the reaction Ru(EtCp)2* → Ru(cyclo[C(CHCH3)CHCHCHCH])(EtCp)* + H* on Ru(0001) precovered with 10.1 H per nm², 1.59 nm² cell / harmonic transition-state theory on optB88-vdW//rev-vdW-DF2 (remark: the same calculation in rev-vdW-DF2 missed its lab check on clean surfaces' barriers; the search may have missed a lower arrangement of the layer; may be too fast, as any rise to the separated fragments isn't counted) / log10 of the forward rate constant in s⁻¹ (200 °C) 7.5 / log10 of the forward rate constant in s⁻¹ (300 °C) 8.5 / log10 of the forward rate constant in s⁻¹ (400 °C) 9.2
Si_Ga defect in a free-standing GaSe monolayer / rev-vdW-DF2 (remark: a carrier spreads over the cell; its spin or shape changed in this method; a lower bound, as the guest's own compounds aren't counted; not checked against measurements) / formation energy when neutral (Ga-rich, with Si from diamond-structure Si) 1.73 eV / formation energy when neutral (Se-rich, with Si from diamond-structure Si) 0.67 eV
lanthanum-doped wurtzite Al$_{0.67}$Sc$_{0.33}$N (16.7% of cation sites), (0001) film at +2% biaxial strain, one quasi-random Al24Sc16La8N48 cell, single domain / r2SCAN (remark: not checked against measurements) / piezoelectric constant e33 2.38 C/m² / piezoelectric constant e31 -0.60 C/m² / piezoelectric constant e15 -0.32 C/m² / piezoelectric constant e31,f of a clamped film -2.05 C/m²
(100) face of bare copper, ordered monolayer of the thiol C12H26S (R-SH → RS* + ½ H2, R = dodecyl), 4.51 molecules per nm², 2 per cell / rev-vdW-DF2 (remark: not checked against measurements; without the metal adatoms that real thiolates bind) / reaction energy per molecule (from the uncoated surface and the gas, negative if favourable) -2.36 eV / reaction energy per area (from the uncoated surface and the gas, negative if favourable) -10.6 eV/nm²
RhH$_{2}$ + Cl⁻ channel of DEA to gaseous RhH$_{2}$Cl / CCSD(T)//ωB97X-D3(BJ) (remark: not checked against measurements; a species has a lower, rearranged form) / thermochemical threshold energy at 0 K -0.37 eV
amorphous In-Ga-Zn oxide (In:Ga:Zn = 3:1:2), O atom (neighbours Ga at 2.02 Å (which has 6 O), In at 2.17 Å (6 O), In at 2.19 Å (6 O), In at 2.22 Å (6 O)), defect-free, quenched sample 3, 1 eV broadening, energy scale calibrated to ZnO's measured peak / r²SCAN with a full core hole (remark: not checked against measurements; a learned potential made the glass) / peak cross-section of the O K-edge absorption (1st of 2 peaks) 0.80 Mb / peak cross-section of the O K-edge absorption (2nd of 2 peaks) 1.19 Mb
MoNF$_{4}$(ad) → MoF$_{4}$(ad) + N(ad) on β-Mo$_{2}$N(001) (Mo/N-terminated) / RPBE//rev-vdW-DF2 / activation barrier from the adsorbed reactant 1.80 eV
third transition state in the aqueous cleavage of the Si-F bond of Si(OH)3-F by water (helped by NH3), 3 further explicit waters, etchant at 1 mol/L, associative path; at this point: Si-F breaks / B3LYP-D4/C-PCM / Si-F distance (bond to the leaving group) 2.308 Å / magnitude of the imaginary frequency 167 cm-1
amorphous indium gallium zinc oxide with an atomic ratio of In:Ga:Zn = 4:2:3, H on metal at an O vacancy holding two H (charge 0) / r2SCAN (remark: such values missed their lab check, which had only other elements; a learned potential made the glass) / size of the quadrupole coupling C_Q of ²H (mean over 10 sites) 0.059 MHz / size of the quadrupole coupling C_Q of ²H (lowest of 10 sites) 0.033 MHz / size of the quadrupole coupling C_Q of ²H (highest of 10 sites) 0.093 MHz / scatter (1σ) of the size of the quadrupole coupling C_Q of ²H (over 10 sites) 0.020 MHz
the gas-phase dissociation AcOtBu → tBu + OAc, parent molecule: tert-butyl acetate / B2GP-PLYP-D3(BJ)//ωB97X-D3(BJ) (remark: not checked against measurements) / bond dissociation energy at 0 K 3.65 eV
amorphous Al2O3 with 7.2 OH per nm², tricarbonyl(cycloheptatriene)molybdenum adsorbed on a full inhibitor layer of bis(dimethylamino)dimethylsilane (bound by SiMe2(NMe2)2 + H* → SiC4H12N* + C2H7N; 1.8 per nm²), 1.11 nm² cell, gas at 10 Pa / transition-state theory on HSE06-D3(BJ)//r²SCAN+rVV10 (remark: not checked against measurements; one patch of a glass that a learned potential made; the slab has a lower form; with estimated vibrations) / log10 of the equilibrium fractional coverage by the intact molecule, ignoring reactions (250 °C) -8.0
reaction Mo(C6H6)2* → Mo(cyclo[CCHCHCHCHCH])(C6H6)* + H* on Mo(110) precovered with 11.4 O per nm², 1.75 nm² cell / rev-vdW-DF2 (remark: this method missed its lab check on clean surfaces' barriers; the layer has a lower arrangement that the search missed; the barrier may be too high, as the path starts above the reactants' lowest state; the layer rearranges into a higher form than its reference, and a lower one may exist; it binds differently on the clean surface; the clean surface's cell may differ in width) / energy of the transition state less that on the clean surface, both relative to the gas 0.79 eV
TiF4 adsorbed on Si/Ti-terminated Ti5Si3(0001) / rev-vdW-DF2 (remark: the program warned about an electronic state) / shortest bond from adsorbate Ti to surface Si 2.46 Å / shortest bond from adsorbate Ti to surface Ti 2.88 Å / shortest bond from adsorbate F to surface Ti 2.07 Å / longest Ti-F bond length within the adsorbate 2.28 Å
IrH(CO)$_{4}$/O$_{2}$ thermal ALD process for Ir on Ir(111), doses: 10 Pa for 2 s then 100 Pa for 10 s, with 5 s purges / a mean-field microkinetic model on rev-vdW-DF2 (worse than guessing on published processes) (remark: this model missed its lab check; the model has no sink for the precursor's carbon, so any that stays limits growth; the film may be impure) / lowest temperature of the ALD window (scanned from 50 to 400 °C) 50 °C
the gas-phase dissociative electron attachment e⁻ + Ru(CO)3(py) → Ru(CO)3⁻ + pyridine, py: pyridine / PBE0-D3(BJ)//ωB97X-D3(BJ) (remark: not checked against measurements) / thermochemical threshold energy at 0 K -0.19 eV
Si [#194], I3 (T2) fault on the (0001) plane, repeated every 51 Å / HSE06 on r²SCAN geometries / theoretical band gap without the fault 0.970 eV